{"formula": "amorphous In-Ga-Zn-O (In:Ga:Zn = 3:1:2)", "case": "In atom (bonded to 5 O and 1 H; to 6 O without the defect; 1.90 Å from the defect) at an O vacancy with one H 3.6 Å away (charge -1; as H on metal; the missing O was bonded to 3 In and 1 Ga; the metals nearest to the vacant site are Zn at 1.5 Å, Ga at 1.6 Å, In at 2.5 Å, Zn at 2.8 Å and Zn at 3.5 Å)", "xc": "LAK on r²SCAN geometries", "remark": "such values missed their lab check, which had only other elements; a learned potential made the glass; it may ionize in a larger cell; metals trap two of the electrons, and in HSE06 such forms are almost never as stable as charge +1", "quadrupole coupling C_Q of ¹¹⁵In [MHz]": 256}